DFT results

Task: estimate the r2SCAN result for Ti2BeB3 in P6/mmm, no. 191 (spin-orbit: if heavy).
Answer: electrical resistivity due to phonon scattering at room temperature in the direction of highest conductivity (r²SCAN plus any spin-orbit coupling correction) 8.94 μΩ cm, ρ_max/ρ_min over directions (r2SCAN, SOC-corrected where applicable) 1.53, r2SCAN Ziman electron-phonon resistivity at 77 K, SOC-corrected where applicable 0.35 μΩ cm, temperature coefficient of the phonon-limited resistivity at room temperature 0.522 % per K, τ_Drude (300 K, r2SCAN, SOC-corrected where applicable) 24.0 fs and plasma frequency (r2SCAN, with any SOC correction) 4.49 eV

Task: estimate the r2SCAN result for the MgCo2O4(10-1) surface in P2/m, no. 10 (non-spin-polarized).
Answer: γ_surf 1.63 J/m^2

Task: estimate the r2SCAN+DMFT at 600 K with no U on the anions and a fixed double counting result for nisbite (NiSb2) (double counting: fixed, kelvin: 600, wavelength: 633).
Answer: energy gap of the paramagnetic phase in the DMFT optical-response calculation 0.0 eV, 633 nm optical reflectivity within DMFT 64 %, DMFT absorption coefficient at 633 nm 87.3 per μm, ratio of DMFT to DFT optical spectral weight up to 0.5 eV 107 %, α_sol (flat metal surface, DMFT) 36 % and daylight transmittance of a 10 nm film of the metal from dynamical mean-field theory 14 %

In the lab, YNiO3 (monoclinic perovskite, P21/c) shows an ordered moment of 0.7 μB (for Ni, Ni4+ site of charge-disproportionated structure).
Q: What does r2SCAN give for YNiO3 in Pbcm, no. 57 (remark: the magnetic order is undecided)?
A: The largest atom-resolved magnetic moment is 0.85 μ_B, the saturation magnetization is 0.00 T and the magnetic energy difference ΔE = E_other − EFM (lowest-energy other order) is -1 meV per magnetic atom.